Calculated properties

With Boltzmann equation in the hybrid HSE06, we obtain for CdAl4As4S in R3m a relative coherence contribution to the lattice thermal conductivity at room temperature (BTE, HSE06) of 0.00 %, a ratio of largest to smallest principal lattice thermal conductivity at room temperature from the phonon Boltzmann equation at the HSE06 level of 2.91, a HSE06 Boltzmann-transport lattice thermal conductivity κ_l along the poorest-conducting direction at room temperature of 8.68 W/(m K), a HSE06 mean relative line width of the phonon modes at room temperature from the Peierls-Boltzmann equation of 0.50 % and an orientation-averaged phonon thermal conductivity at room temperature calculated with the HSE06 hybrid functional of 19.74 W/(m K).
Calculations on Ti₃AlC in P4/mbm, No. 127 with DFT (r2SCAN) yield a cell volume per atom of 14.5 Å3/atom.
With DFT (r2SCAN), we obtain for Mg3Fe3(PO4)4 in P1 a ρ_calc of 3.19 g/cm^3, a signed distance to the hull of all other phases (positive above) of 24 meV/atom and a cohesive energy of 5.41 eV/atom.
With DFT (r2SCAN), we obtain for beta-VTeO₄ in P2₁/c, No. 14 a ρ_calc of 4.98 g/cm^3, a signed distance to the hull of all other phases (positive above) of 7 meV/atom and a cohesive energy of 4.90 eV/atom.